| Crystal | Case | Method | Remark | Minimum Cl-Hf distance between adsorbate Cl and surface Hf [Å] | min. d(H···Cl), H-bond with surface O-H as the donor [Å] | Largest Hf-Cl bond length change upon adsorption [Å] | Largest Hf-C bond length change upon adsorption [Å] | Maximum change in C–C bond length upon adsorption [Å] |
|---|---|---|---|---|---|---|---|---|
| HfCp2Cl2 adsorbed on amorphous HfO2 with 6.7 OH per nm² | coverage 0.84 per nm², intact | r2SCAN+rVV10 | one small patch, and a learned potential made the glass | 3.38 | 2.46 | 0.034 | -0.025 | 0.013 |